DFT results

- CuSeTeTi6 (space group P-6): HSEsol+SOC (remark: doubtful: it includes the strain energy of another functional's geometry) ΔH_mix relative to Ti6CuTe2 (P-62m) and Ti6CuSe2 (P-62m) 4.731 meV/atom
- CaF6Ni (space group R-3), oxygen-on-fluorine substitution, 1 out of 24: HSE06 calculated widest gap in the density of states around EF 3.131 eV, calculated highest occupied to lowest unoccupied eigenvalue gap 3.131 eV, total spin magnetic moment of the cell 1 μ_B, largest atomic spin magnetic moment 0.933 μ_B